| Compound | Symmetry | Case | Method | Remark | Result |
|---|---|---|---|---|---|
| Co3PtN | Pm-3m, No. 221 | - | r2SCAN+rVV10 | - | DOS within ~0.2 eV of EF 0.784 states/eV per atom; spin polarization near EF -80.82 %; maximum local spin moment 1.778 μB |
| AlB2-type scandium diboride | P6/mmm, No. 191 | +3% uniaxial strain along [0001], other dimensions held | rVV10 | - | DOS within ~0.2 eV of EF 0.334 states/eV per atom; average vF 5.767 10⁵ m/s; energy relative to the unstrained structure 9.926 meV per atom; uniaxial tensile stress (negative in compression) 10.16 GPa |
| La2PdCuGe2 | P-6m2, No. 187 | - | HISS | - | DOS within ~0.2 eV of EF 0.320 states/eV per atom |
| WC-type niobium nitride | P-6m2, No. 187 | - | LDA | - | DOS within ~0.2 eV of EF 0.129 states/eV per atom |
| ZrMoS2Te2 | P-6m2 | - | LDA | - | DOS within ~0.2 eV of EF 0.617 states/eV per atom; maximum local spin moment 0.000 μB |
| Pt7Ni | Fm-3m, No. 225 | - | HSE06 | doubtful | DOS within ~0.2 eV of EF 0.736 states/eV per atom |
| TiMoS3Se | P3m1, No. 156 | +1.5% uniaxial strain along [11-20] | HSE06+D3(BJ) | - | DOS within ~0.2 eV of EF 0.172 states/eV per atom; energy relative to the unstrained structure 2.244 meV per atom; uniaxial tensile stress (negative in compression) 2.664 GPa |
| NbMoS3Se | P3m1, No. 156 | +1.5% uniaxial strain along [11-20] | rev-vdW-DF2 | - | DOS within ~0.2 eV of EF 0.505 states/eV per atom; energy relative to the unstrained structure 2.122 meV per atom; uniaxial tensile stress (negative in compression) 2.291 GPa |
| white tin (tin) | - | -1.5% uniaxial strain along [110] | r2SCAN-L | - | DOS within ~0.2 eV of EF 0.468 states/eV per atom; average vF 12.43 10⁵ m/s |
| ScNi4Pb | Cmmm, No. 65 | on the lattice of ScNi4Ga | r2SCAN | - | DOS within ~0.2 eV of EF 0.716 states/eV per atom |
| 2H-niobium diselenide | P63/mmc, No. 194 | - | mBEEF | - | DOS within ~0.2 eV of EF 0.919 states/eV per atom |
| MnZn2CoSe4 | P-42m | +1.5% uniaxial strain along [001] | PBEsol | doubtful | DOS within ~0.2 eV of EF 0.567 states/eV per atom; spin polarization near EF 100 %; maximum local spin moment 3.383 μB; energy relative to the unstrained structure 0.700 meV per atom; uniaxial tensile stress (negative in compression) 0.451 GPa |
| Rh2CdCu3 | Cmmm, No. 65 | - | r2SCAN+D3(BJ) | - | DOS within ~0.2 eV of EF 0.934 states/eV per atom |
| MoCu3 | P63/mmc | on the lattice of MoIr3 | r2SCAN+rVV10 | doubtful: the average over energy may be far from the value at the Fermi level itself, and can even change the other way | DOS within ~0.2 eV of EF 0.902 states/eV per atom |
| MnCoTe | F-43m, No. 216 | -1.5% uniaxial strain along [111] | rMS-RPBEl | - | DOS within ~0.2 eV of EF 0.416 states/eV per atom; average vF 4.698 10⁵ m/s; spin polarization near EF 99.41 %; maximum local spin moment 3.718 μB; energy relative to the unstrained structure 1.856 meV per atom; uniaxial tensile stress (negative in compression) -2.190 GPa |
| MgHf4InN2 | P-6m2 | on the lattice of MgTi4InN2 | LDA | - | DOS within ~0.2 eV of EF 0.397 states/eV per atom |